Relaxed structures from a DFT study of an N vacancy near the interface of Si3N4 on GaN(1-100)

They can include metastable forms and reference structures, such as a clean host or a free molecule. Learned potentials proposed many of the starting structures, and made any amorphous part.

A periodic cell (Ga80H18N149Si50, charge -2, net moment 1 μB), relaxed in r2SCAN:
297
Lattice="12.7344 0 0 0 10.3688 0 -0.7444 -0.0573 24.4299" pbc="T T T"
H 7.693 9.93 0.002
Ga 4.668 2.441 0.472
Ga 10.922 2.454 0.539
Ga 7.761 2.607 0.48
N 4.531 4.485 0.53
N 1.405 9.62 0.605
Ga 1.451 2.543 0.675
N 10.795 4.47 0.748
N 1.247 4.591 0.67
N 7.644 4.621 0.728
N 10.822 9.699 0.685
Ga 1.248 7.703 0.91
Ga 10.808 7.736 0.94
Ga 4.534 7.761 0.94
N 4.728 9.704 0.856
Ga 7.686 7.725 0.978
N 7.748 9.666 0.986
N 9.322 1.956 1.542
Ga 12.523 10.345 1.527
N 3.084 1.942 1.603
N 12.525 1.929 1.551
N 6.232 2.016 1.601
Ga 2.91 5.148 1.561
Ga 9.338 0.019 1.747
Ga 12.411 5.152 1.695
N 2.884 7.106 1.736
Ga 3.02 10.358 1.651
Ga 6.204 0.078 1.819
Ga 6.045 5.134 1.764
Ga 9.244 5.142 1.759
N 6.082 7.073 1.84
N 12.39 7.113 1.843
N 9.259 7.082 1.879
Ga 12.507 2.547 3.442
N 2.88 4.511 3.37
N 12.513 9.721 3.416
Ga 3.02 2.58 3.471
Ga 6.144 2.602 3.51
Ga 9.317 2.554 3.461
N 12.434 4.494 3.496
N 2.97 9.729 3.476
N 6.005 4.538 3.608
N 9.255 4.492 3.553
Ga 2.912 7.766 3.563
Ga 6.107 7.762 3.628
Ga 12.455 7.763 3.624
N 6.155 9.731 3.596
N 9.346 9.708 3.553
Ga 9.286 7.745 3.661
Ga 1.365 -0.007 4.38
N 1.384 1.936 4.36
N 7.749 1.919 4.42
N 10.924 1.921 4.392
Ga 1.323 5.135 4.384
Ga 10.952 10.343 4.428
Ga 4.549 0.014 4.479
N 4.581 1.973 4.477
Ga 7.652 5.135 4.494
Ga 10.868 5.132 4.47
N 1.328 7.104 4.468
N 7.689 7.086 4.522
N 10.88 7.089 4.531
N 4.5 7.178 4.463
Ga 7.753 10.34 4.488
Ga 4.291 5.21 4.606
Ga 1.414 2.559 6.232
N 1.3 4.492 6.219
N 1.388 9.714 6.223
Ga 7.787 2.523 6.292
Ga 10.955 2.542 6.265
N 7.764 4.466 6.303
N 10.901 4.488 6.298
Ga 4.536 7.74 6.31
Ga 10.897 7.724 6.346
Ga 1.355 7.755 6.293
N 7.773 9.631 6.284
N 4.568 9.695 6.283
N 10.964 9.68 6.262
Ga 4.735 2.708 6.383
Ga 7.691 7.67 6.355
Ga 3.029 5.188 6.893
Ga 2.981 -0.003 7.166
N -0.174 1.904 7.187
N 9.388 1.883 7.208
N 3.028 1.956 7.16
Ga 6.051 4.902 7.192
Ga 9.312 5.114 7.238
Ga 12.508 5.127 7.188
N 6.088 6.979 7.226
N 2.931 7.145 7.211
N 12.504 7.085 7.214
Ga -0.181 10.326 7.185
Ga 6.184 10.283 7.184
Ga 9.361 10.301 7.174
N 6.274 1.814 7.281
N 9.305 7.064 7.253
N 3.031 4.548 8.911
Ga -0.165 2.525 9.038
Ga 3.02 2.602 8.988
N -0.192 4.475 9.028
Ga -0.228 7.713 9.033
Ga 2.964 7.743 9.023
Ga 6.137 7.685 9.044
N 6.17 9.645 8.995
N -0.162 9.669 9.026
N 2.978 9.705 9.005
N 9.366 9.65 8.992
Ga 6.208 2.543 9.091
Ga 9.369 2.52 9.055
N 6.196 4.481 9.119
N 9.32 4.468 9.081
Ga 9.294 7.699 9.076
Ga 4.586 0.007 9.857
Ga 1.436 5.122 9.881
Ga 10.937 5.077 9.944
N 10.907 7.03 9.94
N 1.367 7.08 9.935
Ga 7.77 10.309 9.871
Ga 10.956 10.272 9.906
N 1.454 1.91 9.976
N 7.804 1.901 10.032
N 10.98 1.856 9.976
N 4.57 1.967 10.006
Ga 4.587 5.143 9.963
N 4.535 7.096 9.979
N 7.709 7.072 10.044
Ga 1.423 10.323 9.976
Ga 7.738 5.125 10.053
N 4.631 9.763 11.642
N 1.441 4.467 11.742
Ga 1.317 7.725 11.728
N 10.969 9.573 11.697
N 7.78 9.661 11.651
Ga 10.997 2.445 11.819
Ga 1.488 2.521 11.81
N 10.924 4.388 11.757
Ga 10.85 7.632 11.752
Ga 4.505 7.803 11.761
N 1.451 9.685 11.849
Ga 7.824 2.58 11.867
Ga 4.585 2.661 11.851
N 7.685 4.532 11.931
N 4.622 4.609 11.867
Ga 7.66 7.74 11.884
Ga 6.242 0.038 12.533
N -0.281 6.951 12.627
Ga 9.379 10.133 12.622
N -0.067 1.851 12.748
N 6.189 1.958 12.65
Ga -0.2 4.952 12.677
Ga 2.965 5.161 12.739
N 2.869 7.099 12.705
Ga -0.205 10.243 12.743
N 9.411 1.721 12.806
Ga 9.359 4.951 12.788
N 9.287 6.935 12.773
Ga 3.155 10.329 12.754
N 6.01 7.363 12.941
N 3.054 1.922 12.983
Ga 6.135 5.286 13.028
H 6.171 2.134 13.657
H 11.994 9.911 14.14
Si 2.683 7.985 14.22
N 3.853 9.173 14.153
N 8.99 9.203 14.227
N -0.289 4.048 14.338
Si -0.28 7.41 14.288
Si 5.465 8.553 14.348
Si -0.084 2.386 14.448
N 9.32 3.878 14.38
N 3.177 4.352 14.409
Si 9.296 7.542 14.44
N 6.386 9.969 14.369
Si 9.605 2.189 14.513
Si 2.928 2.663 14.637
N 1.067 8.45 14.61
N 6.031 4.999 14.999
N 10.901 7.506 14.957
N 11.193 1.788 15.138
Si 7.888 10.044 15.186
N 1.417 2.155 15.396
N 0.304 6.287 15.423
Si 4.483 4.43 15.521
N 8.437 6.328 15.504
H 11.205 0.862 15.552
N 8.597 1.234 15.635
N 2.886 7.157 15.69
N 4.282 2.659 15.808
Si -0.347 4.823 15.84
N 5.585 7.58 15.758
Si 9.19 4.687 15.854
H 10.959 7.302 15.948
Si 6.771 6.31 16.033
Si 1.284 7.452 16.088
H 7.332 3.529 16.449
N 10.79 4.856 16.511
N 7.69 9.059 16.555
Si 4.202 7.124 16.691
H 6.715 8.807 16.687
N 2.233 0.118 16.893
N 8.253 3.572 16.887
N 4.265 5.379 16.987
Si 1.623 1.768 17.135
H 1.593 4.87 17.112
N 0.653 4.504 17.23
Si 8.653 1.896 17.297
Si 4.427 2.249 17.47
N 0.796 8.03 17.563
H 9.906 9.778 17.584
Si 1.041 9.731 17.845
N 6.611 6.265 17.908
N 12.047 9.96 17.933
N 4.788 0.605 18.025
Si 8.532 9.478 17.954
N 2.852 2.525 18.143
Si 10.866 5.355 18.117
N 3.846 8.108 18.081
Si 3.432 9.851 18.099
N 5.623 3.298 18.238
N 7.743 0.68 18.313
N 0.238 2.011 18.27
N 10.104 2.131 18.278
Si 5.368 5.1 18.255
N 10.905 7.05 18.297
Si 12.084 8.224 18.463
Si 11.502 1.058 18.705
Si 0.372 3.713 18.725
H 2.316 6.222 18.857
Si 6.211 0.286 19.031
N 9.335 5.146 18.968
N 8.463 8.089 18.968
N 11.579 4.24 19.238
N 2.087 9.86 19.235
Si 6.861 7.517 19.283
Si 9.964 3.536 19.413
Si 9.54 6.851 19.389
Si 3.411 7.012 19.415
N 6.045 9.016 19.413
N 4.74 5.853 19.71
Si 5.798 2.783 19.908
Si 2.758 2.899 19.866
N 1.573 4.187 19.907
H 7.509 4.365 19.893
N -0.149 8.374 20.073
H 5.339 8.944 20.142
N 11.029 0.453 20.35
N 6.013 1.186 20.508
N 4.314 3.274 20.503
Si 1.479 8.947 20.521
N 6.958 3.852 20.585
N 2.817 7.848 20.814
N 9.444 2.85 20.932
N 2.115 1.833 21.016
H 12.052 3.386 20.977
N 9.971 6.894 21.008
N 6.872 7.224 21.005
Si 4.759 4.808 21.124
H 10.665 6.173 21.231
Si 11.86 9.508 21.166
H 7.016 6.268 21.295
H 2.794 1.203 21.426
Si 10.607 1.712 21.547
N -0.645 2.529 21.514
Si 1.728 4.999 21.464
N 0.679 9.798 21.804
Si 8.013 3.248 21.887
N 3.328 5.203 21.888
Si 0.937 2.338 22.151
Si 5.877 1.022 22.303
N 1.139 6.414 22.346
Si 9.767 7.834 22.387
Si 6.921 8.272 22.448
H 11.517 3.913 22.476
Si 2.602 7.477 22.511
N 10.966 9.062 22.529
N 1.163 3.942 22.643
N 8.498 9.041 22.629
N 5.559 4.86 22.691
N 5.725 9.595 22.663
N 11.406 4.866 22.835
N 7.106 2.116 22.907
N 8.413 4.62 22.867
N 2.672 9.206 23.101
N 10.126 1.326 23.18
N 4.419 1.27 23.302
Si 0.285 5.223 23.42
Si 4.051 5.303 23.444
Si 9.818 10.029 23.385
Si 1.196 10.098 23.387
Si 4.172 9.937 23.54
N 1.002 1.409 23.561
Si 9.918 5.17 23.588
Si 6.958 5.342 23.55
N 9.87 6.834 23.734
N 3.729 6.942 23.675
N 6.874 7.043 23.655
H -0.027 6.808 24.088

A periodic cell (Ga80H18N149Si50, charge -1), relaxed in r2SCAN:
297
Lattice="12.7344 0 0 0 10.3688 0 -0.7444 -0.0573 24.4299" pbc="T T T"
Ga 4.68 2.385 0.44
Ga 7.788 2.566 0.446
Ga 10.941 2.428 0.541
N 4.551 4.432 0.511
N 1.416 9.58 0.609
Ga 1.454 2.505 0.653
N 1.271 4.55 0.685
N 7.692 4.583 0.693
N 10.842 9.673 0.694
N 10.822 4.445 0.765
N 4.739 9.656 0.846
Ga 1.276 7.663 0.926
Ga 4.551 7.717 0.936
Ga 10.831 7.707 0.946
Ga 7.707 7.688 0.976
N 7.776 9.624 0.979
N 6.263 1.941 1.539
N 9.339 1.933 1.545
Ga 12.539 10.316 1.53
N 3.081 1.881 1.559
N 12.539 1.902 1.562
Ga 2.942 5.099 1.562
Ga 3.031 10.292 1.641
Ga 6.094 5.093 1.682
Ga 12.445 5.122 1.719
Ga 9.354 10.364 1.746
Ga 6.22 0.005 1.802
Ga 9.265 5.113 1.765
N 2.913 7.048 1.751
N 6.097 7.025 1.838
N 9.278 7.054 1.887
N 12.412 7.083 1.859
Ga 3.016 2.51 3.402
Ga 6.192 2.522 3.411
Ga 12.528 2.529 3.45
N 2.933 4.457 3.382
N 12.526 9.704 3.426
Ga 9.335 2.544 3.458
N 6.15 4.456 3.474
N 12.495 4.48 3.542
N 2.967 9.614 3.462
N 9.297 4.484 3.578
Ga 2.959 7.64 3.594
Ga 6.108 7.653 3.648
Ga 12.484 7.745 3.633
N 6.182 9.625 3.579
N 9.358 9.7 3.558
Ga 9.304 7.735 3.659
N 4.599 1.797 4.262
N 1.407 1.911 4.366
N 7.756 1.914 4.409
N 10.936 1.92 4.399
Ga 1.404 5.115 4.432
Ga 1.388 10.325 4.38
Ga 4.556 10.271 4.402
Ga 10.963 10.341 4.429
Ga 4.517 4.865 4.519
Ga 7.681 5.131 4.495
Ga 10.909 5.139 4.48
N 1.348 7.076 4.496
N 7.717 7.083 4.546
N 10.901 7.096 4.541
Ga 7.753 10.333 4.47
N 4.522 6.948 4.55
Ga 4.555 2.705 6.038
Ga 1.43 2.597 6.234
N 1.382 9.717 6.23
N 4.544 9.702 6.247
Ga 7.704 2.603 6.268
Ga 10.934 2.573 6.262
N 1.506 4.547 6.299
N 7.6 4.549 6.341
N 10.913 4.522 6.319
Ga 1.372 7.749 6.312
Ga 4.545 7.746 6.332
N 7.746 9.728 6.29
N 10.952 9.709 6.272
Ga 10.908 7.744 6.352
Ga 7.719 7.766 6.353
Ga 6.121 0.032 7.142
N 3.026 1.983 7.148
Ga -0.184 -0.011 7.179
Ga 2.974 0.016 7.154
Ga 9.346 -0.003 7.166
N -0.182 1.947 7.177
N 6.091 2.001 7.165
N 9.328 1.954 7.185
Ga -0.156 5.149 7.194
Ga 9.258 5.157 7.226
N -0.221 7.104 7.223
Ga 3.241 5.226 7.305
Ga 5.894 5.238 7.332
N 9.307 7.11 7.251
N 2.939 7.179 7.25
N 6.148 7.195 7.276
Ga -0.184 2.561 9.038
Ga 2.999 2.614 9.01
Ga 6.148 2.628 9.04
Ga 9.34 2.581 9.04
N -0.203 4.51 9.037
Ga -0.237 7.748 9.04
N -0.178 9.706 9.021
N 9.343 9.707 8.981
N 2.967 9.76 9.006
N 6.147 9.781 8.971
N 2.981 4.547 9.141
N 9.293 4.526 9.071
Ga 2.955 7.803 9.059
Ga 6.136 7.824 9.09
Ga 9.285 7.751 9.076
N 6.162 4.555 9.154
Ga 7.754 0.016 9.866
Ga 4.567 0.073 9.874
Ga 10.915 5.12 9.936
N 10.894 7.073 9.938
Ga 10.937 10.314 9.897
Ga 1.401 -0.015 9.983
N 1.425 1.935 9.98
N 10.949 1.901 9.958
N 4.555 2.021 10.015
N 7.756 1.973 9.986
Ga 1.375 5.16 9.976
N 1.351 7.123 9.956
N 4.537 7.16 9.998
Ga 4.58 5.199 10.062
Ga 7.721 5.186 10.062
N 7.699 7.141 10.052
N 7.755 9.713 11.639
N 4.616 9.806 11.648
N 10.902 4.424 11.749
N 10.947 9.61 11.682
Ga 10.975 2.481 11.812
Ga 1.461 2.552 11.822
Ga 7.795 2.626 11.845
N 1.399 4.496 11.807
Ga 10.834 7.667 11.757
Ga 1.295 7.76 11.753
Ga 4.489 7.849 11.789
Ga 4.568 2.701 11.868
N 4.609 4.647 11.929
N 7.668 4.576 11.929
Ga 7.654 7.789 11.9
N 1.436 9.717 11.853
Ga 6.226 0.077 12.547
N 6.176 1.997 12.65
N -0.306 6.987 12.641
Ga 9.359 10.171 12.611
N -0.095 1.872 12.741
Ga -0.24 4.982 12.714
N 2.853 7.129 12.714
Ga -0.229 10.27 12.736
Ga 3.138 -0.008 12.766
N 9.383 1.759 12.783
Ga 9.341 4.981 12.793
Ga 2.935 5.193 12.783
N 9.278 6.966 12.774
N 6.004 7.397 12.948
N 3.034 1.953 12.978
Ga 6.128 5.321 13.055
H 6.173 2.182 13.655
H 11.981 9.906 14.127
Si 2.671 8.011 14.235
N 3.842 9.197 14.157
N 8.972 9.226 14.206
Si -0.299 7.442 14.306
N 9.306 3.9 14.375
N -0.317 4.052 14.352
N 3.151 4.369 14.437
Si 9.284 7.568 14.447
Si 5.456 8.579 14.363
N 6.372 9.996 14.377
Si 9.584 2.21 14.503
Si -0.106 2.392 14.45
Si 2.909 2.678 14.645
N 1.057 8.468 14.629
N 6.021 5.013 15.003
N 10.884 7.541 14.981
N 11.168 1.786 15.12
Si 7.88 10.063 15.184
N 1.4 2.15 15.392
N 0.288 6.295 15.417
H 11.17 0.861 15.536
Si 4.474 4.435 15.528
N 8.428 6.342 15.498
N 8.582 1.251 15.626
N 2.881 7.161 15.688
N 4.275 2.661 15.8
Si -0.359 4.832 15.849
N 5.577 7.594 15.762
Si 9.181 4.699 15.857
Si 6.766 6.324 16.037
H 10.938 7.303 15.965
Si 1.278 7.446 16.093
H 7.328 3.532 16.455
N 10.779 4.862 16.517
N 7.699 9.06 16.543
Si 4.196 7.124 16.693
H 6.723 8.814 16.683
N 2.227 0.108 16.894
N 8.252 3.577 16.886
N 4.261 5.381 16.991
Si 1.615 1.755 17.133
H 1.59 4.864 17.109
N 0.646 4.508 17.232
Si 8.651 1.898 17.294
Si 4.425 2.241 17.462
N 0.797 8.016 17.572
H 9.911 9.776 17.579
N 6.614 6.262 17.9
Si 8.537 9.474 17.948
Si 1.04 9.718 17.85
N 12.046 9.947 17.937
N 4.786 0.597 18.017
N 2.849 2.516 18.134
Si 10.86 5.347 18.126
N 3.843 8.099 18.084
Si 3.43 9.842 18.099
N 5.624 3.29 18.228
Si 5.373 5.093 18.25
N 7.742 0.675 18.304
N 0.233 2.002 18.266
N 10.103 2.121 18.276
N 10.899 7.041 18.301
Si 12.082 8.21 18.466
Si 11.5 1.046 18.705
Si 0.37 3.704 18.722
H 2.326 6.198 18.853
Si 6.211 0.274 19.02
N 9.332 5.136 18.979
N 8.464 8.084 18.963
N 11.578 4.229 19.24
N 2.088 9.845 19.237
Si 6.864 7.51 19.276
Si 9.965 3.522 19.413
Si 9.537 6.845 19.394
Si 3.415 6.994 19.411
N 6.044 9.004 19.404
N 4.753 5.843 19.707
Si 5.801 2.767 19.897
Si 2.76 2.88 19.857
N 1.571 4.166 19.909
H 7.517 4.347 19.886
N -0.148 8.352 20.074
H 5.337 8.933 20.133
N 11.033 0.435 20.355
N 6.014 1.169 20.499
N 4.317 3.257 20.493
Si 1.482 8.921 20.517
N 6.967 3.83 20.576
N 2.818 7.822 20.814
N 9.453 2.824 20.929
N 2.117 1.808 21.003
H 12.057 3.364 20.964
N 9.977 6.882 21.013
N 6.885 7.21 20.998
Si 4.768 4.79 21.111
H 10.679 6.165 21.22
Si 11.866 9.488 21.166
H 7.014 6.249 21.28
H 2.787 1.16 21.397
Si 10.615 1.693 21.549
N -0.639 2.515 21.514
Si 1.735 4.969 21.464
N 0.688 9.77 21.8
Si 8.025 3.223 21.875
N 3.337 5.186 21.877
Si 0.943 2.307 22.142
Si 5.882 0.994 22.288
N 1.145 6.38 22.353
Si 9.783 7.813 22.397
Si 6.936 8.249 22.444
H 11.537 3.882 22.476
Si 2.608 7.439 22.507
N 10.981 9.043 22.538
N 8.512 9.018 22.642
N 1.188 3.906 22.652
N 5.575 4.837 22.678
N 5.736 9.567 22.657
N 7.116 2.087 22.893
N 8.442 4.593 22.853
N 11.429 4.83 22.853
N 2.676 9.167 23.104
N 10.139 1.308 23.191
N 4.416 1.232 23.279
Si 0.307 5.184 23.428
Si 4.064 5.267 23.429
Si 9.834 10.008 23.391
Si 1.199 10.062 23.382
N 0.984 1.369 23.547
Si 6.986 5.316 23.526
Si 4.179 9.899 23.525
Si 9.94 5.141 23.593
N 9.89 6.806 23.742
N 3.734 6.902 23.677
N 6.89 7.014 23.65
H 0.006 6.772 24.106
H 6.976 9.832 24.427

A periodic cell (Ga80H18N149Si50, charge -1), relaxed in r2SCAN:
297
Lattice="12.7344 0 0 0 10.3688 0 -0.7444 -0.0573 24.4299" pbc="T T T"
H 7.691 9.926 0.006
Ga 4.67 2.442 0.473
Ga 10.923 2.452 0.536
Ga 7.761 2.607 0.479
N 4.532 4.484 0.536
N 1.407 9.623 0.616
Ga 1.453 2.544 0.672
N 1.251 4.591 0.675
N 7.645 4.619 0.732
N 10.825 9.7 0.692
N 10.797 4.468 0.751
Ga 1.25 7.703 0.908
Ga 10.809 7.736 0.938
Ga 4.534 7.762 0.94
N 4.726 9.705 0.864
Ga 7.687 7.723 0.977
N 7.748 9.665 0.99
N 9.323 1.955 1.547
Ga 12.524 10.346 1.525
N 3.085 1.944 1.61
N 12.526 1.93 1.555
N 6.233 2.017 1.609
Ga 2.912 5.151 1.561
Ga 9.338 0.018 1.746
Ga 12.412 5.154 1.692
N 2.885 7.108 1.743
Ga 3.021 10.359 1.65
Ga 6.205 0.079 1.818
Ga 6.047 5.135 1.762
Ga 9.245 5.142 1.756
N 6.082 7.074 1.843
N 12.391 7.113 1.845
N 9.261 7.082 1.881
Ga 12.508 2.551 3.44
N 2.879 4.516 3.375
N 12.514 9.725 3.419
Ga 3.021 2.584 3.471
Ga 6.147 2.606 3.51
Ga 9.319 2.556 3.459
N 12.435 4.498 3.497
N 2.972 9.736 3.481
N 6.005 4.542 3.611
N 9.257 4.493 3.554
Ga 2.912 7.772 3.563
Ga 6.106 7.765 3.626
Ga 12.454 7.766 3.621
N 6.154 9.735 3.599
N 9.346 9.71 3.556
Ga 9.286 7.746 3.659
Ga 1.365 -0.001 4.38
N 1.385 1.942 4.362
N 7.752 1.92 4.423
N 10.926 1.924 4.393
Ga 1.32 5.143 4.382
Ga 10.953 10.346 4.427
Ga 4.551 0.02 4.481
N 4.583 1.982 4.485
Ga 7.654 5.137 4.489
Ga 10.868 5.135 4.468
N 1.328 7.112 4.471
N 7.689 7.087 4.521
N 10.88 7.092 4.532
N 4.499 7.182 4.466
Ga 7.753 10.339 4.488
Ga 4.289 5.217 4.596
Ga 1.416 2.566 6.23
N 1.299 4.499 6.217
N 1.39 9.725 6.224
Ga 7.794 2.524 6.29
Ga 10.958 2.545 6.264
N 7.766 4.467 6.3
N 10.902 4.491 6.297
Ga 4.533 7.744 6.31
Ga 10.895 7.727 6.345
Ga 1.353 7.765 6.294
N 7.774 9.627 6.284
N 4.57 9.699 6.284
N 10.965 9.684 6.261
Ga 4.755 2.707 6.386
Ga 7.689 7.664 6.352
Ga 3.014 5.204 6.902
Ga 2.985 0.005 7.164
N -0.17 1.909 7.185
N 9.392 1.883 7.206
N 3.039 1.97 7.153
Ga 6.063 4.886 7.199
Ga 9.313 5.116 7.239
Ga 12.507 5.132 7.188
N 6.081 6.965 7.221
N 12.503 7.091 7.213
N 2.927 7.156 7.212
Ga -0.182 10.331 7.186
Ga 6.188 10.282 7.185
Ga 9.362 10.299 7.174
N 6.283 1.813 7.284
N 9.302 7.066 7.252
N 3.031 4.554 8.906
Ga -0.165 2.53 9.039
Ga 3.022 2.607 8.988
N -0.192 4.479 9.024
Ga -0.229 7.717 9.034
Ga 2.962 7.75 9.025
Ga 6.133 7.678 9.044
N 6.17 9.639 8.991
N -0.163 9.673 9.023
N 2.977 9.714 8.999
N 9.367 9.651 8.989
Ga 6.212 2.542 9.096
Ga 9.371 2.519 9.056
N 6.194 4.481 9.119
N 9.32 4.467 9.078
Ga 9.294 7.699 9.076
Ga 4.587 0.005 9.857
Ga 1.435 5.126 9.883
Ga 10.937 5.078 9.945
N 10.906 7.031 9.936
N 1.366 7.085 9.933
Ga 7.771 10.306 9.872
Ga 10.956 10.274 9.908
N 1.455 1.913 9.97
N 7.805 1.899 10.03
N 10.981 1.858 9.972
N 4.571 1.967 10.002
Ga 4.585 5.145 9.965
N 4.531 7.098 9.976
N 7.708 7.072 10.038
Ga 1.423 10.326 9.977
Ga 7.739 5.125 10.055
N 7.78 9.66 11.648
N 4.632 9.762 11.637
N 1.44 4.467 11.738
Ga 1.316 7.725 11.73
N 10.969 9.573 11.693
Ga 10.998 2.445 11.821
Ga 1.486 2.522 11.81
N 10.923 4.387 11.753
Ga 10.85 7.631 11.753
Ga 4.505 7.803 11.763
N 1.451 9.686 11.844
Ga 7.825 2.577 11.871
Ga 4.586 2.66 11.852
N 7.686 4.53 11.926
N 4.621 4.606 11.861
Ga 7.661 7.739 11.884
Ga 6.243 0.035 12.534
N 6.189 1.956 12.647
N -0.281 6.95 12.622
Ga 9.38 10.132 12.623
N -0.068 1.85 12.743
Ga -0.2 4.952 12.678
Ga 2.964 5.16 12.74
N 2.869 7.097 12.7
Ga -0.205 10.242 12.745
N 9.411 1.721 12.801
Ga 9.359 4.95 12.79
N 9.286 6.935 12.766
Ga 3.156 10.328 12.753
N 6.011 7.358 12.933
N 3.053 1.922 12.973
Ga 6.135 5.284 13.03
H 6.17 2.13 13.654
N 3.853 9.17 14.145
H 11.989 9.91 14.138
Si 2.682 7.983 14.219
N 8.987 9.2 14.223
N -0.291 4.047 14.336
Si -0.28 7.407 14.286
Si 5.464 8.553 14.35
Si -0.084 2.385 14.447
N 9.319 3.877 14.377
N 3.178 4.349 14.404
Si 9.294 7.54 14.438
N 6.386 9.967 14.367
Si 9.604 2.187 14.514
Si 2.928 2.661 14.637
N 1.066 8.45 14.603
N 6.029 4.998 14.992
N 10.9 7.502 14.951
N 11.193 1.785 15.133
Si 7.888 10.043 15.186
N 1.416 2.151 15.39
N 0.305 6.285 15.418
Si 4.482 4.428 15.519
N 8.435 6.326 15.497
H 11.204 0.864 15.556
N 8.596 1.232 15.632
N 2.885 7.157 15.689
N 4.282 2.657 15.805
Si -0.348 4.823 15.84
N 5.582 7.577 15.754
Si 9.189 4.685 15.853
H 10.958 7.3 15.942
Si 6.771 6.31 16.032
Si 1.282 7.451 16.087
H 7.331 3.525 16.443
N 10.788 4.855 16.511
N 7.689 9.056 16.553
Si 4.2 7.122 16.691
H 6.713 8.811 16.689
N 2.231 0.116 16.892
N 8.252 3.569 16.882
N 4.265 5.376 16.984
Si 1.621 1.765 17.135
H 1.593 4.868 17.111
N 0.652 4.503 17.229
Si 8.65 1.894 17.298
Si 4.427 2.247 17.47
N 0.793 8.029 17.561
H 9.904 9.776 17.585
Si 1.038 9.729 17.846
N 6.61 6.264 17.904
N 12.043 9.958 17.935
N 4.786 0.604 18.028
Si 8.53 9.476 17.954
N 2.851 2.525 18.141
Si 10.863 5.352 18.118
N 3.845 8.105 18.08
Si 3.43 9.849 18.099
N 5.622 3.296 18.239
N 7.74 0.678 18.312
N 0.236 2.01 18.268
N 10.1 2.129 18.28
Si 5.368 5.098 18.253
N 10.902 7.047 18.298
Si 12.081 8.222 18.464
Si 11.499 1.058 18.706
Si 0.37 3.712 18.723
H 2.317 6.218 18.861
Si 6.209 0.284 19.034
N 9.332 5.144 18.969
N 8.459 8.087 18.969
N 11.577 4.236 19.24
N 2.085 9.857 19.235
Si 6.858 7.516 19.283
Si 9.961 3.534 19.414
Si 9.537 6.85 19.389
Si 3.412 7.01 19.415
N 6.042 9.014 19.415
N 4.745 5.854 19.709
Si 5.795 2.781 19.91
Si 2.757 2.896 19.863
N 1.57 4.183 19.909
H 7.506 4.365 19.899
N -0.152 8.374 20.075
H 5.33 8.941 20.138
N 11.03 0.457 20.356
N 6.013 1.185 20.513
N 4.311 3.273 20.505
Si 1.477 8.944 20.521
N 6.955 3.852 20.59
N 2.817 7.848 20.817
N 9.443 2.849 20.937
N 2.109 1.828 21.011
H 12.057 3.375 20.969
N 9.969 6.894 21.01
N 6.871 7.224 21.009
Si 4.762 4.807 21.122
H 10.67 6.179 21.228
Si 11.86 9.509 21.167
H 7.019 6.269 21.298
H 2.776 1.174 21.402
N -0.646 2.532 21.53
Si 1.731 4.996 21.463
Si 10.607 1.713 21.552
N 0.68 9.794 21.808
Si 8.012 3.247 21.889
N 3.331 5.211 21.886
Si 0.941 2.334 22.153
Si 5.877 1.022 22.307
N 1.139 6.409 22.349
Si 9.767 7.835 22.389
Si 6.92 8.273 22.449
H 11.523 3.91 22.474
Si 2.603 7.471 22.51
N 10.965 9.065 22.533
N 1.175 3.937 22.649
N 8.498 9.041 22.638
N 5.558 4.855 22.695
N 5.724 9.596 22.671
N 11.411 4.86 22.844
N 7.106 2.115 22.915
N 8.415 4.617 22.872
N 2.673 9.202 23.109
N 10.128 1.328 23.191
N 4.42 1.271 23.313
Si 0.292 5.215 23.418
Si 4.052 5.301 23.443
Si 9.818 10.03 23.388
Si 1.198 10.096 23.389
Si 4.171 9.937 23.544
N 1.006 1.406 23.565
Si 9.921 5.169 23.587
Si 6.958 5.341 23.55
N 9.872 6.832 23.735
N 3.726 6.938 23.682
N 6.873 7.041 23.657
H -0.016 6.821 24.084
